Calculated properties

| Formula | Space group | Functional | Absorption of a small sphere in water (400 to 700 nm) [μm²/μm³] | Absorption of a small sphere in water (700 to 1350 nm) [μm²/μm³] |
|---|---|---|---|---|
| MgHf4Ru5 | P4/mmm | r2SCAN | 11 | 6.4 |
| Sn2Al3AgCa3 | P-62m | r2SCAN | 14 | 4.1 |